{"formula": "Ti₅Mn₃N", "sg": "P4/mmm", "xc": "r2SCAN", "formation energy ΔE_cp relative to the most competing phases [meV per atom]": 16, "DOS at the Fermi level [per eV per atom]": 0.72}